DFT results

According to LDA, BaSrTiSnO<sub>6</sub> [Pmmm] ((100) biaxial strain, ε = -1.2%) (remark: doubtful) has an electron band mass of 1.61 m_e. At the rev-vdW-DF2 level, PbMgS<sub>2</sub> [R3m] (P = 3 GPa) shows an electron band mass of 0.52 m_e. At the r2SCAN+D3(BJ) level, Sc<sub>2</sub>TaVO<sub>8</sub> [I-4] ((001) biaxial strain, ε = -3%) shows an electron band mass of 3.44 m_e. According to PBE+D3(BJ), ordered In<sub>0.5</sub>Ga<sub>0.5</sub>S<sub>0.125</sub>Se<sub>0.875</sub> [P3m1] has an electron band mass of 0.11 m_e. At the PBE level, Zn8S2Se3Te3 [Pm] shows an electron band mass of 0.10 m_e. At the RPBE level, ordered Zr<sub>0.25</sub>Ti<sub>0.75</sub>O<sub>2</sub> [Cmmm] (strained +4.5% in shear between [100] and [010]) shows an electron band mass of 1.04 m_e. According to r2SCAN, In<sub>4</sub>GaScN<sub>6</sub> [Cm] has an electron band mass of 0.17 m_e. According to PBE, TlCu<sub>3</sub>O<sub>2</sub> [R-3m] has an electron band mass of 0.27 m_e. At the GLLB-SC level, ordered BaZr<sub>0.5</sub>Ti<sub>0.5</sub>O<sub>3</sub> [P4/mmm] (ε_[001] = +1%, uniaxial) shows an electron band mass of 0.85 m_e. According to PBE+D3(BJ), Cs<sub>2</sub>CdPbBr<sub>6</sub> [Fm-3m] ((001) biaxial strain, ε = +1%) has an electron band mass of 0.27 m_e. According to PBE+D3(BJ), NaMgF3 [Pm-3m] has an electron band mass of 0.55 m_e. At the PBEsol level, In<sub>2</sub>Al<sub>3</sub>BN<sub>6</sub> [Cm] shows an electron band mass of 0.25 m_e. At the GLLB-SC level, silica [Ima2] ((001) biaxial strain, ε = +0.8%) shows an electron band mass of 0.66 m_e. In experiments on SiO2 (amorphous), the electron mass is 0.5 m_e (film, tunnelling effective mass, thermally grown thin oxide, Fowler-Nordheim tunnelling). According to PBE+D3(BJ), LaGaAlSb<sub>3</sub> [P3m1] has an electron band mass of 0.05 m_e. According to PW91, rhombohedral Al4C3 [R-3m] (+1.6% biaxial strain in the (0001) plane, other dimensions held) (remark: doubtful) has an electron band mass of 0.34 m_e. According to r2SCAN, ordered Ba<sub>0.5</sub>Sr<sub>0.5</sub>ZrO<sub>3</sub> [Pmm2] has an electron band mass of 0.59 m_e.